Computed values

DFT (r2SCAN) gives orthorhombic Ta$_{3}$Fe$_{3}$Ni$_{3}$Al$_{2}$Ga [Imm2, #44] an average distance from Ga to its 8 nearest neighbors of 2.588 Å.
PET-OMat-S (machine-learned potential) gives tetragonal ScRh$_{2}$Ni [P4/mmm, #123] a volume of 14.4 Å³ per atom.
HSE12s predicts that V3In [Cmmm] (remark: without LO-TO splitting) has a maximum zone-center phonon frequency (no LO-TO splitting) of 292 1/cm.
DFT-PBEsol gives rhombohedral Cu$_{3}$TaSSe$_{3}$ [R3m, #160] a frequency of the lowest Γ-point optical mode (negative values denote imaginary frequencies) of 75.65 1/cm, a lattice thermal conductivity (κ$_{xx}$ + κ$_{yy}$ + κ$_{zz}$)/3 at 300 K of 5.622 W/(m K), an in-plane (⊥ c) lattice thermal conductivity at 300 K of 5.599 W/(m K), a κ$_{L}$ along the c axis at 300 K of 5.668 W/(m K) and a direction-averaged lattice contribution to the thermal conductivity at 300 K with every element isotopically pure of 5.684 W/(m K).
DFT (LDA) predicts that Ta2W [I4/mmm] has a volume of 16.5 Å³ per atom.
MACE-MPA-0 (machine-learned potential) predicts that LaNi3Ag2 [Cmmm] has a frequency of the lowest Γ-point optical mode (negative values denote imaginary frequencies) of 49.84 1/cm.
DFT (LDA) predicts that orthorhombic K$_{2}$CuI [Cmcm, #63] (remark: without LO-TO splitting) has a maximum zone-center phonon frequency (no LO-TO splitting) of 237 1/cm.
vdW-DF3-opt1 gives orthorhombic CdZnS$_{2}$ [Pmn2$_{1}$, #31] a calculated bandgap energy of 1.27 eV.
DFT (r2SCAN) gives CdSiP$_{2}$ chalcopyrite (at 0.5 gigapascals) a unit-cell parameter a of 5.683 Å, a cell length c of 10.45 Å, a density of 3.985 g/cc, an average nearest-neighbor distance of 2.327 Å, a minimum first-shell coordination distance d$_{min}$ of Si of 2.249 Å and a largest Si–ligand distance in the first coordination shell of 2.249 Å. In the lab, CdSiP2 (chalcopyrite, I-42d) at ambient pressure shows a density of 4 g/cm³. In the lab, CdSiP2 (tetragonal, I-42d) at ambient pressure shows a = 5.678, c = 10.423 Å.
hybrid DFT (HSE06) gives monoclinic Nb$_{9}$Fe$_{2}$Ru [C2/m, #12] (+2% isotropic strain within the (001) plane) a calculated bandgap energy of 0.00 eV.
optB88-vdW predicts that Zn2YSnN [P4/mmm] has an average DOS within approximately ±0.2 eV of the Fermi level of 0.153 states/eV per atom.
hybrid DFT (HSE06) predicts that trigonal SrSc$_{2}$ZrO$_{6}$ [P-3m1, #164] has a calculated minimum direct band gap of 4.849 eV.